optB86b-vdW predicts that single-layer GaSe-structured AlTe atop a polar single layer of α-In₂Se₃-structured In₂S₃ ((1×1)/(1×1) supercell, polar-layer lattice strained to fit, out-of-plane dipole of the polar layer away from the GaSe-type AlTe on its sixfold side) (remark: not checked against measurements; rough, as the gap is nearly or fully closed) has an electrostatic potential step (vacuum above minus below) of -0.525 V. LAK on r2SCAN geometries gives an O atom (bonded to 3 In and 1 Ga; 3.06 Å from the defect) at an O vacancy holding one H (charge +1; as H on metal; the missing O was bonded to 1 In and 2 Ga; nearest metals Ga at 1.6 Å, In at 2.2 Å, Ga at 2.8 Å, In at 3.4 Å and Ga at 3.6 Å) in amorphous In-Ga mixed oxide with a molar In-to-Ga ratio of 1:1 (remark: such values missed their lab check; a learned potential made the glass; includes a lasting rearrangement of the glass) a quadrupole coupling C_Q of ¹⁷O of 1.90 MHz. DD-PBE0 on HSE06 geometries predicts that the (Hf_Al–Zr_Al) defect complex in wurtzite AlN (charge +1, spin 1/2, about C1 symmetry, nucleus: Hf with 4 N at 2.03 to 2.08 Å, part of the defect, 3.05 Å from the atom with the most spin) has a net spin on the atom (in its Voronoi cell) of 0.258 electrons. TASK predicts that In on Al's site near the interface of amorphous Al2O3 on amorphous InGa3Zn2O8 (2.3 Å into the amorphous Al2O3 from interface 2, at a site bonded to 4 O) (remark: one site in one model; involves a charge at which the stack's own anions bond to each other; the same calculation in HSE06 missed its lab check) has an effective correlation energy U (charge +1) of -0.21 eV.